{"compound": "SnInNi6", "space_group": "P4/mmm", "system": "Fe_{Ni} defect (next to 2 In, 8 Ni and 2 Sn), 1 in 24", "method": "DFT-PBEsol", "substitution energy [eV]": 0.4}
{"compound": "Ga2In2S3Te", "space_group": "Pm", "system": "Hg_{In} defect (6-fold site), 1 in 8", "method": "DFT (r2SCAN)", "substitution energy [eV]": 1.0}
{"compound": "K2BaThS4", "space_group": "P2/m", "system": "Sb substituting for S (next to 2 Ba, 3 K and 1 Th), 1 in 16", "method": "DFT (r2SCAN)", "substitution energy [eV]": 3.8}
{"compound": "Ba4PtPd2", "space_group": "I-42d", "system": "Au substituting for Pt, 1 in 4", "method": "hybrid DFT (HSE06)", "substitution energy [eV]": 0.4}
{"compound": "Ga3Sc10As3", "space_group": "P-62m", "system": "Si_{Ga} defect, 1 in 6", "method": "hybrid DFT (HSE06)", "substitution energy [eV]": -0.6}
{"compound": "InAl2As2Sb", "space_group": "P3m1", "system": "Se substituting for As (site 3 of 4), 1 in 12", "method": "BEEF-vdW", "remark": "doubtful: it includes the strain energy of another functional's geometry", "substitution energy [eV]": 0.3}
{"compound": "InTlNa2S4", "space_group": "P2/m", "system": "Zn_{Tl} defect, 1 in 4", "method": "r2SCAN+D3(BJ)", "substitution energy [eV]": 0.2}
{"compound": "CdCu2Yb5", "space_group": "Fmmm", "system": "Hf_{Yb} defect (3-fold site), 1 in 20", "method": "DFT (r2SCAN)", "remark": "doubtful: it includes the strain energy of another functional's geometry", "substitution energy [eV]": 1.5}
{"compound": "GaRuMg2", "space_group": "P63/mmc", "system": "Co_{Ru} defect, 1 in 8", "method": "hybrid DFT (HSE06)", "substitution energy [eV]": 1.3}
{"compound": "Co4RhTa", "space_group": "F-43m", "system": "Hf_{Ta} defect, 1 in 4", "method": "r2SCAN+rVV10", "substitution energy [eV]": -0.6}
{"compound": "V2ZnO4", "space_group": "I41/amd", "system": "Sn_{V} defect, 1 in 8", "method": "DFT (r2SCAN)", "remark": "doubtful: the run may have ended in a false, metastable or unconverged electronic or spin state", "substitution energy [eV]": 3.0}
{"compound": "SnPt2Sr5", "space_group": "Fmmm", "system": "Ag_{Pt} defect, 1 in 8", "method": "BEEF-vdW", "remark": "doubtful: it includes the strain energy of another functional's geometry", "substitution energy [eV]": 1.5}
{"compound": "Mo3C2Si", "space_group": "P63/mmc", "system": "Nb substituting for Mo (6-fold site), 1 in 24", "method": "DFT (r2SCAN)", "remark": "doubtful: the cells may differ in a second way, such as a distortion that only some of them made, so their differences needn't come from the stated change", "substitution energy [eV]": -1.8}
{"compound": "A15 IrMo3", "system": "Pt_{Ir} defect, 1 in 8", "method": "optB88-vdW", "remark": "doubtful: it includes the strain energy of another functional's geometry", "substitution energy [eV]": -0.1}
{"compound": "NbIr3", "space_group": "Pm-3m", "system": "Sb substituting for Ir, 1 in 24", "method": "OFR2", "remark": "doubtful: it includes the strain energy of another functional's geometry", "substitution energy [eV]": 1.9}
{"compound": "IrBaO3", "space_group": "C2/c", "system": "As_{O} defect (site 5 of 5), 1 in 18", "method": "SevenNet-0 (machine-learned potential)", "substitution energy [eV]": 3.8}